formula; symmetry; case; experiment; method; remark; result
ZrAg5; No. 12; Au_Ag (next to 12 Ag), 1 in 30; -; SOGGA11; doubtful: it includes the strain energy of another functional's geometry; energy of substitution -0.14 eV
hexagonal perovskite Ba5Ta4O15; -; -; band gap 4.06 eV (undoped); mBEEF; -; "theoretical largest energy gap near the Fermi level 3.594 eV; theoretical HOMO-LUMO gap 3.594 eV"
Mg12RhIn3; No. 123; Tl_In (site 2 of 2), 1 in 6; -; r²SCAN; -; "a 4.422 angstrom; c-axis lattice parameter 17.16 angstrom; average distance from the dopant site to its 12 nearest neighbors 3.161 angstrom; per-atom volume change ΔV/V0 0.148 %"
HfMn3Pt12; P4/mmm; neutral Mn-on-Pt antisite (site 4 of 5), 32-atom cell; -; r²SCAN; -; "DOS within ~0.4 eV of EF 0.572 states/eV per atom; near-EF spin polarization 19.46 %; total magnetic moment per cell 32.44 Bohr magnetons; largest local magnetic moment (spin contribution) 4.190 Bohr magnetons"